Compound  System  Theory  Remark  Result
one N guest atom on a free-standing graphene sheet with a one-ring, six-atom pore whose 6 pore-edge carbons each hold one H  -  transition-state theory on RPBE-D3(0) on r²SCAN+rVV10 geometries  not checked against measurements; bonds of the sheet break open; rough, by a factor of ten or more; no tunnelling  log10 of the rate of crossing the barrier through the sheet in s⁻¹ (from where it lands, 25 °C) 2.2; log10 of the rate of crossing the barrier through the sheet in s⁻¹ (from where it lands, 400 °C) 8.2
B-tantala  B dopant on an O site (B_O), occupying 8f with 2 Ta neighbours at an average 1.92 Å  r²SCAN with HSE06 band edges  a charge may not be stable; the host's gap is unsure; the carriers probably lie mostly on the host's atoms  transition level above valence band (-2/-3) 4.67 eV; transition level below conduction band (-2/-3) 0.07 eV
self-trapped holes (a peroxide at charge +2) in amorphous In-Ga-Zn oxide (In:Ga:Zn = 2:3:1)  localized within a few Å of a VBM O site, initially bonded to Ga (1.86 Å), Zn (1.88 Å) and In (2.06 Å), E_F = E_CBM, vs. the perfect film  HSE  a learned potential made the glass; not checked against measurements, and a related check on crystals missed; one site in one model  formation energy (charge +2) 3.41 eV
near-interface Si-O bond (regular, non-defective) in the SiO2/GaN(1-100) stack  1.3 Å into the amorphous SiO2 from interface 1, total charge 0, reaction: Si-O + H2O → Si-OH + H-O  RPBE + transition-state theory with a kT/h prefactor  one path at one site in one model; the bonds that change differ from those named; may include a change elsewhere in the stack; not checked against measurements  log10 of the zero-point-corrected forward rate per second (at 125 °C) -13.1; log10 of the zero-point-corrected forward rate per second (at 400 °C) -2.2; log10 of the zero-point-corrected reverse rate per second (at 125 °C) -11.5; log10 of the zero-point-corrected reverse rate per second (at 400 °C) -1.3